| Compound | System | Method | Remark | Result |
|---|---|---|---|---|
| amorphous SiO2 with 4.1 OH per nm² | reaction [C6H5N]H* + MoO2Cl2 → [C6H5N]MoO2Cl* + HCl at a full inhibitor layer of aniline (bound by aniline + OH* → C6H6N* + H2O; 3.4 per nm²), 1.45 nm² cell | optB88-vdW//r²SCAN+rVV10 | not checked against measurements; one patch of a glass that a learned potential made; the slab has a lower form | apparent barrier (transition state vs. separated reactants) 0.99 eV; activation energy from the adsorbed state 1.69 eV; ΔE$_{rxn}$ (separated reactants → adsorbed products) 0.60 eV; ΔE, separated reactants → separated products 0.55 eV |
| OH-terminated amorphous HfO$_2$ (6.7 OH nm⁻²) | reaction O-H* + Hf(MeCp)2Me(OMe) → O-Hf(MeCp)2(OMe)* + CH4 (Hf(MeCp)2Me(OMe) = methoxo(methyl)bis(methylcyclopentadienyl)hafnium) at a full inhibitor layer of trimethoxy(propyl)silane (bound by Si(nPr)(OMe)3 + H* → SiC5H13O2* + CH4O; 2.5 per nm²), less one molecule per cell,, slab cell with a surface area of 1.19 nm² | r²SCAN+rVV10 | not checked against measurements; a spectator ligand has slipped on or left its metal; one patch of a glass that a learned potential made | apparent barrier (transition state vs. separated reactants) 0.95 eV; activation energy from the adsorbed state 2.05 eV; shift of the transition-state energy by the inhibitor, inhibited less uninhibited surface, each at its best site 1.57 eV |
| OH-terminated amorphous Al$_2$O$_3$ (7.2 OH nm⁻²) | reaction O-[C3H9Si]* + HfCl4 → O-HfCl3* + [C3H9Si]Cl at a full inhibitor layer of (dimethylamino)trimethylsilane (bound by SiMe3(NMe2) + H* → SiC3H9* + C2H7N; 2.7 per nm²), slab cell with a surface area of 1.11 nm² | ωB97M-V//r²SCAN+rVV10 | not checked against measurements; one patch of a glass that a learned potential made; the slab has a lower form | apparent barrier (transition state vs. separated reactants) 0.23 eV; activation energy from the adsorbed state 1.31 eV; ΔE$_{rxn}$ (separated reactants → adsorbed products) -0.55 eV; ΔE, separated reactants → separated products -0.96 eV |
| bare W(110) | reaction Si2Cl6 → Si2Cl3* + Cl* + Cl* + Cl* (in which further bonds part too), 1.13 nm² cell | r²SCAN+rVV10 | this method missed its lab check on barriers | apparent barrier (transition state vs. separated reactants) -0.75 eV |